DFT results

Compound; Space group; Case; Functional; Remark; Result
In7P4As2Sb; Cm; N substituting for P (site 3 of 4), 1 in 12; GGA-PBEsol; -; calculated energy gap between occupied and unoccupied states 0.000 eV
cubic Fr2ScAgCl6; No. 225; -; MS1; -; effective mass of electrons 0.60 m_e
hexagonal Mg2NiTe3; No. 182; -; MACE-MPA-0 (machine-learned potential); "not the ground state; doubtful: the cell and its end members may not have kept one structure"; E_mix (ref. MgTe and NiTe, both P63/mmc) 175.5 meV per atom
MnCoAlB2; Amm2; (010) surface, 10.1 Å film; r²SCAN; -; vacuum work function 4.85 eV
monoclinic Ag2In2STe3; No. 5; O_S center, 1 in 4; HSE; -; "calculated widest DOS gap near the Fermi level EF 0.873 eV; calculated energy gap between occupied and unoccupied states 0.873 eV"
monoclinic BiTeS; No. 12; (110)-oriented surface, 8.2 Å film; r²SCAN; doubtful: the gap is so narrow that the bands may be crossed or inverted; calculated minimum direct energy gap 0.029 eV
rhombohedral GeP; No. 160; sheet, 1 layer; HSE06+D3(BJ); doubtful: it includes the strain energy of another functional's geometry; E_f 0.09 eV atom⁻¹
LaYPt2; Amm2; Ca substituting for La, 1 in 6; r²SCAN; -; "lattice parameter a 4.500 Å; length of lattice vector b 3.861 Å; lattice constant c 10.80 Å; average distance from the impurity site to the 7 nearest atoms 3.052 Å; change in average atomic volume -0.942 %"
rhombohedral CeLaO2; No. 166; Lu_La center, 1 in 7; r²SCAN; -; near-Fermi-level density of states (DOS, window half-width ≈ 0.4 eV) 1.087 states/eV per atom
hexagonal Ti6InSb2; No. 189; Bi_Sb center, 16.7% Bi; TM; -; near-Fermi-level density of states (DOS, window half-width ≈ 0.4 eV) 0.798 states/eV per atom
rhombohedral MgTi2O4; No. 160; Se_O center (site 4 of 4), 1 in 16; GGA-PBEsol; -; near-Fermi-level density of states (DOS, window half-width ≈ 0.4 eV) 0.450 states/eV per atom
Ti2W2C3; R3m; -; HISS; -; near-Fermi-level density of states (DOS, window half-width ≈ 0.4 eV) 0.279 states/eV per atom
cubic MgPtIn; No. 216; -; GGA-PBEsol; -; E_f -0.56 eV atom⁻¹
tetragonal Al2PBi; No. 122; Ge_P center, 1 in 8; MS0; doubtful: it includes the strain energy of another functional's geometry; substitution energy E_sub 1.95 eV
hexagonal Sc3RhGa3Si2; No. 189; (10-10)-oriented surface, 17.0 Å film; HSE; -; calculated Eg 0.00 eV
monoclinic Rb4Hg2O; No. 12; (110)-oriented surface, 8.2 Å film; HSE; -; calculated Eg 0.00 eV
pyrite-type GeN2; -; Ni_N center, 1 in 16; TASK; -; "M_tot per cell 0.998 μB; maximum local spin moment 0.534 μB"
WAl; -; (001) film, about 12 Å thick ({100} on the underlying cubic axes), with Si for the outermost Al; GGA-PBEsol; -; vacuum work function 4.37 eV
tetragonal VCuGa2; No. 123; C_i^{0} center, 32-atom cell, from the pure elements; r²SCAN; doubtful; defect formation enthalpy ΔHf 1.57 eV
orthorhombic Al2NP; No. 26; C_P center, 25% C; r²SCAN; -; "calculated widest DOS gap near the Fermi level EF 0.850 eV; calculated energy gap between occupied and unoccupied states 0.000 eV"
monoclinic ordered Sr0.2Ca0.8S; No. 12; -; PET-MAD-S 1.6 (machine-learned potential); -; volume 24.1 Å^3/atom
tetragonal CaPdBN; No. 129; (100)-oriented surface, 16.8 Å film; SCAN+rVV10; doubtful: it includes the strain energy of another functional's geometry; surface formation energy 1.55 J/m2
hexagonal PtCuZn3Sn2; No. 194; Mg_Sn center, 1 in 12; r2SCAN+SOC; -; near-Fermi-level density of states (DOS, window half-width ≈ 0.4 eV) 0.239 states/eV per atom
K2HOCl; P21/m; (010) surface, 8.3 Å film; GGA-PBEsol; -; electron affinity (EA) 1.20 eV